DFT results

Task: estimate the HSE06 result for ZrAuIn2 [P4/mmm].
Answer: c13 77.19 GPa, c33 163.8 GPa, c44 57.09 GPa, polycrystalline Poisson's ratio ν (Hill average) 0.300, longitudinal wave velocity of the polycrystalline aggregate 4.052 km/s and v_t (polycrystal) 2.164 km/s

Q: What does PBEsol give for ZrAuAl [P-6m2]?
A: The c13 is 96.26 GPa, the c33 is 160.5 GPa, the c44 is 73.94 GPa, the Drude plasma energy ħω_p averaged over directions is 4.174 eV, the bare in-plane plasma frequency ω_p,ab is 3.545 eV and the ω_p ∥ c is 5.208 eV.